Relaxed structures from a DFT study of these cases:
- an As vacancy with added H near the interface of Al2O3 on cation-terminated In0.5Ga0.5As(001)
- an As vacancy near the interface of Al2O3 on cation-terminated In0.5Ga0.5As(001)

They can include metastable forms and reference structures, such as a clean host or a free molecule. Learned potentials proposed many of the starting structures, and made any amorphous part.

A periodic cell (Al58As47Ga28H3In28O98, charge +4), relaxed in r2SCAN:
262
Lattice="11.849 0 0 0 11.7451 0 0.4268 0.5867 31.418" pbc="T T T"
In 6.547 5.64 0.008
In 0.487 0.107 0.057
Ga 9.11 3.142 0.103
O 7.921 10.615 0.145
Ga 2.679 3.319 0.233
In 11.452 6.611 0.277
In 6.157 0.06 0.464
Ga 2.932 9.156 0.849
Ga 9.007 9.287 0.861
As 4.408 4.746 1.504
As 7.672 1.813 1.658
As 10.28 4.714 1.659
As 7.562 7.47 1.738
As 1.713 1.665 1.819
As 1.574 7.46 1.829
As 10.585 10.788 1.891
As 4.444 10.62 1.997
In 5.945 3.269 3.048
In 0.074 3.216 3.088
Ga 9.047 0.373 3.205
Ga 3.136 6.08 3.167
Ga 8.906 6.071 3.224
In 6.022 8.956 3.257
In 0.115 9.111 3.297
Ga 3.036 0.344 3.374
As 1.718 4.629 4.611
As 7.668 10.532 4.6
As 4.493 1.796 4.7
As 10.338 1.843 4.701
As 7.546 4.621 4.677
As 4.363 7.589 4.721
As 10.323 7.571 4.658
As 1.718 10.541 4.781
In 6.072 0.238 6.081
In 11.912 0.302 6.114
Ga 3.064 3.212 6.108
Ga 8.945 3.224 6.147
In 0.127 6.121 6.066
In 6.008 6.132 6.127
Ga 8.987 9.071 6.088
Ga 3.061 9.078 6.193
As 1.697 1.75 7.591
As 7.625 1.709 7.623
As 4.413 4.663 7.607
As 10.35 4.687 7.585
As 1.681 7.588 7.618
As 7.615 7.622 7.59
As 10.33 10.543 7.587
As 4.457 10.557 7.61
Ga 3.072 0.286 9.008
In 6.006 3.182 9.033
In 11.919 3.189 9.029
Ga 3.061 6.126 9.027
Ga 8.993 6.156 9.008
In 11.911 9.066 9.025
Ga 8.986 0.24 9.056
In 6.024 9.073 9.057
As 4.418 1.728 10.547
As 1.671 4.68 10.508
As 7.629 4.673 10.49
As 4.433 7.557 10.529
As 10.342 7.586 10.544
As 1.681 10.563 10.47
As 10.357 1.711 10.555
As 7.617 10.528 10.558
Ga 3.036 9.072 11.843
Ga 3.029 3.226 11.905
Ga 8.966 3.205 11.929
In 6.058 0.298 11.988
In 11.981 0.251 11.994
In 6.072 6.122 11.984
In 11.957 6.128 11.979
Ga 8.964 9.03 11.965
As 4.407 10.467 13.322
As 10.332 10.493 13.425
As 1.762 1.778 13.501
As 7.61 1.834 13.481
As 4.424 4.609 13.47
As 10.357 4.654 13.485
As 7.668 7.544 13.542
As 1.638 7.703 13.459
Ga 3.349 6.44 14.565
Ga 8.992 0.278 14.782
In 11.662 2.861 14.802
In 5.977 9.064 14.824
Ga 3.095 11.89 14.775
In 5.979 3.208 15.046
Ga 8.955 5.984 15.001
In 11.818 9.055 15.003
As 7.555 10.648 16.166
As 4.63 1.319 16.314
As 1.559 10.698 16.272
As 4.484 7.52 16.433
As 10.294 1.523 16.544
As 7.645 4.551 16.561
As 10.316 7.466 16.587
Ga 2.833 9.003 17.397
Ga 8.769 9.143 17.558
In 6.504 6.48 17.841
Ga 8.891 2.886 18.036
In 0.361 0.516 18.078
In 6.403 12.014 18.11
Ga 3.401 2.022 18.176
O 1.599 7.811 18.293
O 7.337 8.264 18.432
O 1.588 2.197 18.54
In 11.765 6.487 18.552
O 7.897 1.542 18.939
H 2.845 6.318 18.861
O 4.385 3.356 18.991
H 9.714 3.775 19.004
O 2.829 10.006 19.059
O 8.729 10.274 19.114
O 4.005 0.869 19.593
O 3.462 6.116 19.58
Al 1.368 9.02 19.604
O 5.742 10.483 19.633
O 0.737 4.799 19.669
Al 4.679 4.816 19.843
O 6.088 5.882 19.814
O 11.496 9.343 19.783
Al 7.207 9.417 19.811
Al 1.151 3.088 20.023
O 11.693 11.794 20.01
Al 3.987 10.9 20.118
Al 10.194 10.728 20.158
O 11.688 7.002 20.579
Al 4.402 2.317 20.73
Al 8.017 1.513 20.78
O 11.486 2.613 20.786
O 6.283 2.262 20.912
O 2.241 8.345 20.965
O 9.594 0.561 21.117
O 2.585 3.035 21.076
Al 3.108 6.894 21.162
O 7.179 8.303 21.207
Al 0.441 5.537 21.292
O 4.739 4.077 21.44
Al 6.25 6.767 21.412
Al 10.985 8.435 21.41
O 9.579 9.598 21.389
O 8.578 3.142 21.51
Al 11.451 0.948 21.695
O 3.192 10.649 21.757
O 7.359 11.945 21.914
Al 10.304 3.34 21.968
Al 6.796 3.711 21.982
O 2.111 5.681 21.964
O 4.602 6.953 21.987
O 4.34 1.169 22.182
O 10.938 4.964 22.26
O 1.292 0.98 22.394
O 6.951 5.472 22.386
Al 3.049 4.132 22.495
O 9.901 7.474 22.511
Al 8.493 8.618 22.527
O 0.355 9.14 22.52
Al 2.166 9.302 22.484
Al 6.014 1.068 22.684
Al 9.003 11.545 22.841
Al 2.877 12.095 22.865
O 10.88 11.478 23.023
O 11.045 2.311 23.204
O 6.527 2.695 23.394
O 1.603 3.799 23.627
Al 10.257 6.112 23.556
O 2.888 8.111 23.614
O 8.576 10.014 23.682
Al 1.097 2.091 23.827
O 4.156 4.786 23.753
O 7.623 7.731 23.827
Al 11.831 10.293 23.85
O 8.85 1.231 23.945
Al 3.817 6.586 23.974
O 1.855 10.393 24.043
Al 7.223 6.052 24.108
O 8.934 5.218 24.255
O 2.834 1.325 24.368
O 11.778 6.406 24.436
O 6.21 12.198 24.403
Al 7.346 1.79 24.663
O 5.36 6.878 24.73
Al 1.177 5.15 24.783
Al 10.333 1.7 24.92
Al 2.437 9.022 25.099
Al 8.204 8.969 25.118
O 12.113 1.452 25.229
O 11.046 9.588 25.239
Al 5.073 4.535 25.264
O 6.806 4.77 25.252
O 2.625 6 25.287
O 6.399 9.559 25.4
O 9.509 7.573 25.536
Al 8.564 4.162 25.718
Al 11.434 7.811 25.726
O 10.278 3.386 25.756
Al 3.71 1.427 25.923
Al 5.444 8.193 25.943
Al 6.104 11.219 25.893
O 4.68 2.954 25.986
O 7.867 2.545 26.104
O 1.276 8.352 26.201
O 3.762 8.771 26.194
O 9.76 0.514 26.26
O 1.066 4.309 26.333
O 4.581 11.765 26.55
O 8.625 9.709 26.71
Al 10.304 10.53 26.729
Al 0.751 1.062 26.859
O 4.561 5.321 26.876
O 11.177 6.582 27.049
O 2.409 1.486 27.143
Al 11.43 3.684 27.11
Al 2.65 5.104 27.067
Al 9.409 6.662 27.059
O 6.638 7.454 27.07
O 12.109 11.186 27.065
O 6.963 12.074 27.212
O 8.766 5.045 27.261
Al 8.485 1.279 27.392
Al 2.627 8.104 27.594
Al 4.893 3.642 27.768
O 11.554 2.082 27.867
O 1.943 6.467 27.992
Al 5.648 6.315 28.108
Al 7.665 8.832 28.052
O 3.141 3.804 28.227
O 10.845 9.453 28.215
O 4.214 7.55 28.35
O 6.07 9.695 28.404
Al 5.439 12.088 28.387
O 4.939 2.073 28.494
O 6.306 4.601 28.463
Al 12.131 6.217 28.462
O 8.899 7.468 28.471
O 8.852 2.662 28.559
Al 12.233 10.421 28.627
Al 8.054 4.217 28.732
O 11.768 4.507 28.699
O 1.983 9.524 28.675
Al 3.104 1.942 28.786
O 9.265 12.035 28.807
Al 10.567 1.427 29.239
O 3.73 11.893 29.161
Al 5.213 8.552 29.413
Al 10.019 8.477 29.476
O 8.452 9.495 29.54
O 6.209 7.105 29.726
O 11.453 7.194 29.688
O 11.767 11.782 29.718
Al 3.039 10.46 29.765
Al 8.116 11.157 29.808
O 6.548 12 29.843
O 1.733 2.138 29.927
Al 0.65 3.545 30.039
O 8.346 4.754 30.441
O 10.908 2.685 30.582
O 4.192 9.355 30.57
H 4.149 3.258 30.686
O 1.506 4.663 31.078
O 10.487 8.822 31.193
O 2.146 10.758 31.247

A periodic cell (Al58As47Ga28H3In28O98, charge +4), relaxed in r2SCAN:
262
Lattice="11.849 0 0 0 11.7451 0 0.4268 0.5867 31.418" pbc="T T T"
In 6.557 5.637 0.017
In 0.49 0.105 0.063
Ga 9.118 3.137 0.109
Ga 2.686 3.321 0.238
O 7.918 10.609 0.15
In 11.456 6.611 0.284
In 6.159 0.063 0.464
Ga 2.936 9.164 0.859
Ga 9.011 9.286 0.866
As 4.406 4.758 1.503
As 7.668 1.819 1.659
As 10.277 4.72 1.662
As 7.559 7.477 1.741
As 1.707 1.674 1.821
As 1.571 7.471 1.834
As 10.58 10.798 1.893
As 4.442 10.637 2.001
In 5.94 3.281 3.046
In 0.072 3.227 3.091
Ga 9.043 0.384 3.206
Ga 3.133 6.093 3.169
Ga 8.903 6.081 3.226
In 6.019 8.969 3.256
In 0.112 9.125 3.298
Ga 3.031 0.36 3.376
As 1.709 4.649 4.61
As 7.657 10.552 4.599
As 4.483 1.818 4.699
As 10.328 1.862 4.7
As 7.535 4.639 4.675
As 4.353 7.611 4.719
As 10.313 7.591 4.654
As 1.708 10.563 4.78
In 6.062 0.262 6.078
In 11.903 0.325 6.113
Ga 3.055 3.237 6.106
Ga 8.934 3.247 6.144
In 0.117 6.146 6.06
In 5.998 6.155 6.123
Ga 8.976 9.093 6.084
Ga 3.051 9.103 6.191
As 7.607 1.739 7.617
As 1.683 1.78 7.587
As 4.396 4.694 7.603
As 10.332 4.721 7.577
As 1.663 7.62 7.61
As 7.598 7.652 7.584
As 4.44 10.59 7.607
As 10.313 10.571 7.581
Ga 3.055 0.322 9.007
Ga 8.969 0.273 9.046
In 5.991 3.216 9.028
In 11.906 3.229 9.016
Ga 3.042 6.162 9.017
Ga 8.975 6.19 9.003
In 6.01 9.108 9.049
In 11.894 9.098 9.019
As 4.399 1.77 10.543
As 10.332 1.758 10.533
As 1.65 4.725 10.499
As 7.605 4.717 10.485
As 4.408 7.601 10.513
As 10.32 7.624 10.539
As 1.652 10.606 10.462
As 7.596 10.568 10.55
Ga 3.011 9.116 11.829
Ga 8.944 3.244 11.915
Ga 3.012 3.277 11.894
In 6.041 0.341 11.983
In 11.95 0.307 11.975
In 6.04 6.169 11.97
In 11.933 6.167 11.974
Ga 8.945 9.073 11.956
As 4.377 10.516 13.303
As 1.613 7.75 13.441
As 10.293 10.566 13.409
As 1.73 1.836 13.476
As 7.59 1.885 13.475
As 4.398 4.663 13.463
As 10.332 4.684 13.476
As 7.63 7.598 13.527
Ga 3.316 6.491 14.563
Ga 3.074 11.964 14.743
Ga 8.952 0.329 14.796
In 11.642 2.905 14.81
In 5.938 9.119 14.816
In 5.957 3.263 15.035
Ga 8.883 5.992 14.96
In 11.821 9.158 14.957
As 7.449 10.758 16.175
As 4.613 1.368 16.283
As 1.562 10.773 16.253
As 4.455 7.577 16.416
As 10.213 7.603 16.45
As 10.284 1.56 16.562
As 7.624 4.578 16.572
Ga 2.845 9.093 17.378
Ga 8.671 9.216 17.474
In 6.436 6.505 17.811
In 0.335 0.52 18.094
Ga 8.878 2.904 18.061
Ga 3.429 2.008 18.181
In 6.317 12.076 18.182
O 1.559 8.026 18.251
O 7.319 8.268 18.404
O 1.64 2.09 18.634
In 11.55 7.131 18.571
O 7.908 1.528 18.946
O 4.429 3.305 19.026
H 9.669 3.798 19.045
O 2.892 10.09 19.067
O 8.745 10.239 19.106
H 2.369 5.376 19.504
O 4.142 0.841 19.566
O 3.266 5.865 19.62
Al 1.45 9.154 19.625
O 11.498 9.199 19.728
O 5.783 10.459 19.677
O 0.967 4.697 19.765
O 5.987 5.94 19.784
Al 7.229 9.383 19.809
Al 4.661 4.782 19.87
O 11.757 11.633 20.034
Al 1.228 2.995 20.11
Al 10.187 10.665 20.156
Al 4.059 10.898 20.165
O 11.657 6.909 20.608
Al 4.468 2.274 20.749
Al 8.056 1.469 20.785
O 11.518 2.515 20.784
O 6.327 2.184 20.932
O 2.256 8.324 20.946
O 9.634 0.502 21.095
Al 3.089 6.836 21.12
O 2.677 2.945 21.154
O 7.2 8.266 21.203
Al 0.477 5.456 21.273
Al 6.234 6.75 21.405
O 9.614 9.521 21.381
O 8.607 3.091 21.517
O 4.836 4.024 21.456
Al 11.007 8.361 21.46
Al 11.476 0.867 21.701
O 3.207 10.608 21.767
O 7.413 11.893 21.927
Al 10.334 3.271 21.962
Al 6.792 3.674 21.984
O 2.12 5.671 22.044
O 4.58 6.934 21.966
O 4.392 1.071 22.172
O 10.972 4.892 22.257
O 1.314 0.92 22.402
O 6.971 5.45 22.358
Al 3.068 4.094 22.535
O 9.915 7.421 22.546
Al 8.505 8.568 22.533
O 0.382 9.113 22.514
Al 2.196 9.259 22.493
Al 6.063 1.017 22.688
Al 9.023 11.506 22.864
Al 2.908 12.055 22.878
O 10.891 11.424 23.028
O 11.071 2.257 23.209
O 6.554 2.654 23.398
Al 10.291 6.033 23.543
O 1.614 3.751 23.644
O 2.903 8.091 23.633
O 8.597 9.966 23.681
Al 1.112 2.044 23.831
O 4.183 4.755 23.753
O 7.621 7.695 23.83
Al 3.811 6.553 23.948
Al 11.856 10.257 23.863
O 8.875 1.197 23.956
Al 7.26 6.007 24.085
O 1.87 10.361 24.053
O 8.953 5.172 24.245
O 2.862 1.306 24.363
O 11.784 6.363 24.447
O 6.247 12.158 24.409
Al 7.368 1.759 24.674
O 5.346 6.833 24.732
Al 1.19 5.113 24.786
Al 10.352 1.673 24.934
Al 8.21 8.932 25.126
Al 2.448 8.992 25.117
O 12.131 1.411 25.237
O 11.056 9.555 25.244
Al 5.086 4.56 25.282
O 6.826 4.754 25.252
O 2.639 5.959 25.284
O 6.402 9.526 25.399
O 9.504 7.549 25.555
Al 8.577 4.137 25.725
Al 11.436 7.775 25.732
O 10.294 3.361 25.76
Al 3.73 1.426 25.927
Al 5.446 8.156 25.934
Al 6.119 11.188 25.902
O 4.688 2.963 25.991
O 7.882 2.522 26.111
O 1.281 8.321 26.209
O 3.771 8.744 26.214
O 9.772 0.49 26.273
O 1.074 4.285 26.343
O 4.597 11.756 26.546
O 8.626 9.692 26.712
Al 10.311 10.504 26.736
Al 0.763 1.037 26.872
O 4.567 5.32 26.899
O 2.421 1.473 27.141
Al 11.44 3.665 27.119
Al 2.656 5.086 27.073
Al 9.411 6.641 27.074
O 11.178 6.558 27.06
O 6.631 7.439 27.081
O 12.121 11.16 27.073
O 6.975 12.052 27.219
O 8.774 5.022 27.267
Al 8.495 1.259 27.403
Al 2.633 8.084 27.614
Al 4.901 3.632 27.776
O 11.562 2.061 27.872
O 1.946 6.446 27.999
Al 5.648 6.307 28.132
Al 7.663 8.816 28.058
O 3.149 3.788 28.235
O 10.845 9.437 28.223
O 4.211 7.535 28.385
O 6.07 9.689 28.41
Al 5.445 12.072 28.389
O 4.947 2.058 28.492
O 6.313 4.59 28.477
Al 12.135 6.2 28.473
O 8.897 7.452 28.483
O 8.86 2.646 28.568
Al 12.235 10.402 28.64
Al 8.059 4.201 28.741
O 11.771 4.489 28.707
O 1.985 9.506 28.689
Al 3.112 1.929 28.788
O 9.271 12.021 28.819
Al 10.573 1.413 29.248
O 3.734 11.88 29.158
Al 5.217 8.549 29.427
Al 10.017 8.464 29.484
O 8.451 9.483 29.545
O 6.222 7.105 29.737
O 11.454 7.181 29.695
O 11.772 11.769 29.725
Al 3.042 10.451 29.771
Al 8.116 11.145 29.814
O 6.55 11.992 29.846
O 1.74 2.125 29.929
Al 0.658 3.532 30.046
O 8.354 4.747 30.446
O 10.915 2.673 30.59
O 4.2 9.357 30.584
H 4.157 3.252 30.696
O 1.512 4.658 31.077
O 10.49 8.819 31.197
O 2.149 10.758 31.251

A periodic cell (Al58As47Ga28H3In28O98, charge +2), relaxed in r2SCAN:
262
Lattice="11.849 0 0 0 11.7451 0 0.4268 0.5867 31.418" pbc="T T T"
In 6.518 5.643 0.009
In 0.48 0.108 0.062
Ga 9.089 3.143 0.102
Ga 2.669 3.323 0.249
O 7.889 10.597 0.151
In 11.436 6.597 0.276
In 6.137 0.054 0.478
Ga 2.908 9.149 0.839
Ga 8.984 9.272 0.865
As 4.391 4.741 1.518
As 7.656 1.809 1.661
As 10.258 4.708 1.664
As 7.537 7.463 1.746
As 1.694 1.664 1.826
As 1.552 7.456 1.83
As 10.564 10.778 1.888
As 4.417 10.609 2
In 0.051 3.207 3.111
In 5.928 3.26 3.072
Ga 9.03 0.361 3.218
Ga 3.108 6.073 3.186
Ga 8.884 6.065 3.24
In 5.998 8.95 3.278
In 0.089 9.104 3.313
Ga 3.012 0.332 3.39
As 1.693 4.62 4.63
As 7.645 10.525 4.614
As 4.471 1.781 4.714
As 10.317 1.829 4.715
As 7.527 4.615 4.693
As 4.339 7.576 4.732
As 10.3 7.561 4.673
As 1.693 10.53 4.794
In 6.046 0.223 6.118
In 11.891 0.291 6.15
Ga 3.041 3.196 6.14
In 0.096 6.109 6.103
Ga 8.958 9.059 6.121
Ga 8.926 3.213 6.175
In 5.98 6.119 6.159
Ga 3.031 9.059 6.219
As 1.676 1.733 7.62
As 7.601 1.704 7.638
As 4.387 4.648 7.631
As 10.324 4.67 7.615
As 1.654 7.573 7.642
As 7.581 7.61 7.613
As 4.432 10.528 7.629
As 10.307 10.53 7.609
Ga 3.046 0.251 9.05
Ga 8.962 0.237 9.089
In 5.988 3.174 9.076
In 11.906 3.182 9.079
Ga 3.027 6.103 9.074
Ga 8.957 6.141 9.051
In 5.982 9.043 9.112
In 11.885 9.051 9.07
As 7.587 4.674 10.535
As 1.664 10.527 10.513
As 4.398 1.701 10.556
As 10.335 1.704 10.58
As 1.657 4.659 10.559
As 4.389 7.526 10.576
As 10.316 7.563 10.562
As 7.589 10.519 10.563
Ga 2.975 9.001 11.94
In 11.954 0.225 12.029
In 6.036 0.281 12.024
Ga 3.029 3.184 11.962
Ga 8.95 3.212 11.976
In 11.932 6.117 12.037
Ga 8.935 9.025 11.989
In 6.001 6.088 12.074
As 4.365 10.463 13.333
As 10.318 10.477 13.436
As 1.722 1.759 13.527
As 7.619 1.8 13.5
As 4.417 4.515 13.526
As 10.307 4.674 13.529
As 7.638 7.538 13.527
As 1.549 7.685 13.535
Ga 9.032 0.279 14.816
In 11.637 2.886 14.837
In 6.017 9.126 14.804
Ga 3.041 11.857 14.815
In 3.049 6.141 15.046
In 6.001 3.15 15.087
Ga 9.035 6.154 15.097
In 11.633 8.924 15.071
As 1.52 10.566 16.219
As 7.631 10.622 16.176
As 4.651 1.231 16.32
As 7.681 4.545 16.543
As 4.62 7.703 16.499
As 10.364 1.477 16.593
As 10.43 7.335 16.769
Ga 8.857 9.044 17.519
Ga 2.926 9.115 17.522
Ga 2.344 6.009 17.756
In 6.53 6.478 17.816
Ga 8.918 2.876 18.012
O 1.658 7.744 18.136
In 6.481 11.95 18.108
In 0.465 12.053 18.095
Ga 3.462 1.918 18.199
O 7.43 8.209 18.462
O 1.643 2.02 18.629
O 7.918 1.548 18.954
O 4.418 3.285 18.999
H 9.766 3.745 18.997
O 3.113 10.104 18.98
O 8.747 10.267 19.079
H 11.77 4.564 19.193
O 3.376 5.944 19.422
O 4.112 0.854 19.647
Al 0.878 8.246 19.613
O 0.742 4.582 19.714
O 5.888 10.506 19.693
Al 4.671 4.782 19.794
O 6.076 5.858 19.79
O 11.309 9.241 19.752
Al 7.285 9.382 19.799
O 11.681 11.703 20.029
Al 1.213 2.834 20.132
Al 10.163 10.68 20.131
Al 4.111 10.877 20.129
O 11.825 7.033 20.598
Al 4.453 2.286 20.737
Al 8.029 1.493 20.783
O 11.482 2.518 20.808
O 2.242 8.295 20.79
O 6.309 2.23 20.951
Al 3.128 6.827 20.951
O 9.596 0.539 21.13
O 2.64 2.964 21.121
O 7.168 8.275 21.219
Al 0.464 5.535 21.26
O 4.774 4.06 21.418
Al 6.23 6.74 21.361
Al 10.9 8.409 21.412
O 9.515 9.622 21.436
O 8.59 3.129 21.52
Al 11.437 0.855 21.674
O 3.25 10.61 21.755
O 2.147 5.634 21.866
O 4.563 6.929 21.909
Al 10.313 3.294 21.964
Al 6.793 3.706 21.975
O 7.377 11.941 21.953
O 4.352 1.154 22.224
O 10.945 4.943 22.193
Al 2.16 9.255 22.319
O 1.291 0.954 22.373
O 6.946 5.474 22.374
Al 3.083 4.116 22.467
O 9.842 7.431 22.478
Al 8.44 8.612 22.543
O 0.337 9.117 22.464
Al 6.028 1.071 22.691
Al 9.002 11.516 22.838
Al 2.881 12.039 22.862
O 10.881 11.464 23.044
O 11.054 2.325 23.238
O 6.544 2.708 23.408
Al 10.258 6.066 23.498
O 2.858 8.097 23.524
O 1.614 3.791 23.599
O 4.169 4.783 23.717
O 8.562 10.003 23.712
Al 1.097 2.076 23.806
Al 11.852 10.261 23.812
Al 3.813 6.59 23.855
O 7.609 7.727 23.863
O 8.868 1.213 23.957
O 1.852 10.384 23.978
Al 7.231 6.041 24.084
O 8.938 5.203 24.236
O 6.219 0.465 24.422
O 2.818 1.3 24.366
O 11.761 6.382 24.401
Al 7.368 1.79 24.657
Al 1.183 5.139 24.747
O 5.328 6.872 24.686
Al 10.344 1.703 24.919
Al 2.43 8.998 25.006
Al 8.196 8.965 25.134
O 12.123 1.469 25.236
Al 5.063 4.576 25.242
O 2.629 5.998 25.23
O 11.053 9.582 25.215
O 6.804 4.793 25.257
O 6.39 9.568 25.411
O 9.506 7.583 25.546
Al 8.561 4.167 25.716
Al 11.426 7.8 25.694
O 10.274 3.392 25.766
Al 3.706 1.441 25.908
Al 5.43 8.185 25.897
Al 6.106 11.23 25.901
O 4.657 2.987 25.971
O 7.864 2.551 26.103
O 1.277 8.346 26.141
O 3.749 8.778 26.127
O 9.767 0.52 26.277
O 1.068 4.321 26.312
O 4.587 11.792 26.562
O 8.627 9.72 26.713
Al 10.314 10.529 26.705
Al 0.756 1.067 26.856
O 4.55 5.349 26.861
Al 2.647 5.122 27.032
O 11.18 6.586 27.036
O 6.625 7.468 27.048
O 2.412 1.498 27.142
Al 11.441 3.69 27.1
Al 9.412 6.67 27.058
O 12.112 11.19 27.052
O 6.967 12.081 27.229
O 8.759 5.059 27.257
Al 8.487 1.291 27.397
Al 2.623 8.129 27.535
Al 4.881 3.663 27.746
O 11.56 2.09 27.867
O 1.944 6.49 27.955
Al 7.662 8.845 28.047
Al 5.637 6.334 28.087
O 3.132 3.828 28.211
O 10.848 9.459 28.207
O 4.208 7.585 28.31
O 6.295 4.619 28.444
Al 12.14 6.231 28.447
O 6.078 9.707 28.418
Al 5.435 12.117 28.387
O 4.933 2.1 28.488
O 8.893 7.476 28.469
O 8.841 2.681 28.553
O 1.988 9.541 28.641
Al 12.235 10.429 28.614
Al 8.04 4.231 28.724
O 11.781 4.519 28.688
Al 3.099 1.965 28.782
O 9.256 12.06 28.833
Al 10.575 1.433 29.239
O 3.729 11.913 29.167
Al 5.2 8.562 29.399
Al 10.017 8.487 29.469
O 8.457 9.51 29.529
O 6.181 7.105 29.717
O 11.461 7.204 29.677
Al 3.035 10.471 29.749
O 11.773 11.788 29.709
Al 8.1 11.167 29.811
O 6.535 12.02 29.849
O 1.727 2.15 29.921
Al 0.646 3.556 30.037
O 8.326 4.761 30.437
O 10.902 2.697 30.575
O 4.177 9.357 30.558
H 4.124 3.257 30.686
O 1.499 4.673 31.079
O 10.467 8.809 31.193
O 2.13 10.754 31.228
